5-atom Co cluster on clean Si(100), p(2×2) asymmetric-dimer reconstruction by r2SCAN+rVV10 (remark: this method missed its lab check; reactions weren't searched for, so a lower one may exist) -> energy of a form that breaks surface bonds, relative to the lowest intact form -0.76 eV
supported W_6 cluster on bare β-phase Si₃N₄(0001) by r2SCAN+rVV10 (remark: the surface is metastable, as it has a lower form; this method missed its lab check; reactions weren't searched for, so a lower one may exist) -> energy of a form that breaks surface bonds, relative to the lowest intact form -0.22 eV
a 5-atom Ir cluster on a free monolayer of MoS2, with one top S in 16 missing by r2SCAN+rVV10 (remark: this method missed its lab check; reactions weren't searched for, so a lower one may exist) -> energy of a form that breaks surface bonds, relative to the lowest intact form -0.08 eV
6 Ta atoms clustered on an α-cristobalite SiO₂(101) surface having 4.9 single surface hydroxyls (one OH per Si) per nm² by r2SCAN+rVV10 (remark: this method missed its lab check; reactions weren't searched for, so a lower one may exist) -> energy of a form that breaks surface bonds, relative to the lowest intact form -6.08 eV
Ta_2/W₂N(001), tetragonal β-Mo₂N prototype, unterminated by DFT (PBEsol) (remark: the surface is metastable, as it has a lower form; the same calculation in r2SCAN+rVV10 missed its lab check; reactions weren't searched for, so a lower one may exist) -> energy of a form that breaks surface bonds, relative to the lowest intact form -1.44 eV
Mo_3 on NH-terminated TiN(111), NH filling every site of the next N layer by r2SCAN+rVV10 (remark: an idealized termination; this method missed its lab check; reactions weren't searched for, so a lower one may exist) -> energy of a form that breaks surface bonds, relative to the lowest intact form -2.88 eV
Al(111)-supported Co4 cluster by r2SCAN+rVV10 (remark: this method missed its lab check; reactions weren't searched for, so a lower one may exist) -> energy of a form that breaks surface bonds, relative to the lowest intact form -2.80 eV
Ru_3 on bare CoSi₂(111) terminated by a Si-Co-Si trilayer by r2SCAN+rVV10 (remark: this method missed its lab check; reactions weren't searched for, so a lower one may exist) -> energy of a form that breaks surface bonds, relative to the lowest intact form -1.36 eV